amorphous SiO2 with 4.1 OH per nm², reaction O-H* + Ru(cymene)(chd) → O-Ru(chd)(cymene·H)* (Ru(cymene)(chd) = (1,3-cyclohexadiene)(p-cymene)ruthenium), 1.45 nm² cell; optB88-vdW//r2SCAN+rVV10 (remark: not checked against measurements; one patch of a glass that a learned potential made; the reference surface relaxed to a lower form; the slab has a lower form); reaction energy with the products still adsorbed and the surface annealed, referenced to the separated reactants: -1.27 eV
amorphous Al2O3 with 7.2 OH/nm², reaction O-H* + SiMe2(NMe2)2 → O-SiMe2(NMe2)* + HNMe2 (SiMe2(NMe2)2 = bis(dimethylamino)dimethylsilane), 1.11 nm² surface unit cell; r2SCAN+rVV10 (remark: not checked against measurements; one patch of a glass that a learned potential made; the gaseous product is hardly bound there; the slab has a lower form); energy change of reaction from isolated reactants to adsorbed products: -0.81 eV
H2_ads + Cl_ads -> HCl_ads + H_ads on NiSi2(111) (Si-terminated); optB88-vdW//rev-vdW-DF2 (remark: not checked against measurements); reaction energy for separately adsorbed reactants and products: 0.90 eV
reaction Al(CH3)I2(a) → Al(CH3)I(a) + I(a) on Al-terminated γ-TiAl(110); r2SCAN+rVV10//rev-vdW-DF2 (remark: this method puts whole depositions too far uphill; the slab's lower magnetic state isn't used); reaction energy for separately adsorbed reactants and products: 0.01 eV
the reaction N(CH3)3* → CH3N(CH2)CH3* + H* on Al-terminated Al3Ti(110); RPBE//rev-vdW-DF2 (remark: not checked against measurements); reaction energy for separately adsorbed reactants and products: 0.49 eV
the reaction hfac* + HCOOH* → Hhfac* + HCOO* on Cu(111), Hhfac: hexafluoroacetylacetone (enol), hfac: hexafluoroacetylacetonate; rev-vdW-DF2 (remark: not checked against measurements); reaction energy for separately adsorbed reactants and products: -0.26 eV
bare (110) face of molybdenum, reaction Si(nBu)(OH)3 → Si(nBu)(OH)2* + OH* (Si(nBu)(OH)3 = butyltrihydroxysilane), 1.12 nm² surface unit cell; RPBE//r2SCAN+rVV10 (remark: not checked against measurements); reaction energy with the products still adsorbed and the surface annealed, referenced to the separated reactants: -0.53 eV
decomposition of chemisorbed or physisorbed AlCl2 to surface-bound AlCl and Cl on Al/Co-terminated CoAl(110); optB88-vdW//rev-vdW-DF2 (remark: this method puts whole depositions too far uphill); reaction energy for separately adsorbed reactants and products: -0.27 eV